DFT results

At the rVV10 level, Sn2Se3 (tin sesquiselenide) (R-3m) shows a bulk modulus K of 41 GPa.
According to rev-vdW-DF2, ordered MgHf0.5Zr0.5N2 (P2/m) (+2% biaxial strain in the (001) plane) has an electron band mass of 0.39 m_0.